Computed values

* Tl3AsSe2S (Cm, #8), (010) surface plane, 9.6 Å thick film: PBEsol calculated min. direct gap 1.143 eV
* Zr2HfN3 (I4/mmm, #139): MACE-MPA-0 (machine-learned potential) cell volume per atom 12 Å3/atom
* Nb2Ta4C2N (P1, #1): PBEsol formation enthalpy -0.8 eV/atom
* MnP-type NiSi (Pnma, #62), Ge replacing Si, 1/16 substitution: PBEsol cell parameter a 5.108 angstrom, b 3.371 angstrom, unit cell dimension c 5.521 angstrom, average nearest-neighbor distance at the 8-coordinate dopant site 2.458 angstrom, relative change in volume per atom 0.716 %
* wurtzite MgS (P63mc), (10-10) surface, 7.0 Å film: PBEsol specific surface energy 0.6 J m⁻²
* ordered SnS1.25Se0.75, 2D slab: HSE06 (remark: doubtful) ionization potential (IP) 6.7 eV
* ZrHfNi3CoSi4 (P2, #3): PBEsol formation enthalpy -0.9 eV/atom
* ordered Ga1.5Al0.5O3 (R3, #146): PBE+D3(BJ) (remark: doubtful: it includes the strain energy of another functional's geometry) formation enthalpy -2.2 eV/atom
* marcasite-type CuSe2, (100) surface plane, 7.5 Å thick film: PBEsol E_vac − E_F 5.0 eV
* wurtzite InN (P63mc), Ge substituting for In, 1 in 18: PBEsol cell parameter a 3.521 angstrom, unit cell dimension c 5.704 angstrom, average nearest-neighbor distance at the 4-coordinate dopant site 1.915 angstrom, relative change in volume per atom -1.388 %
* PbO (P4/nmm, #129), 2D slab, 1-layer: HSE06@PBE CBM depth below vacuum 1.8 eV
* TaNb2C3 (P-3m1): r2SCAN DOS within ~0.4 eV of E_F 0.328 states/eV per atom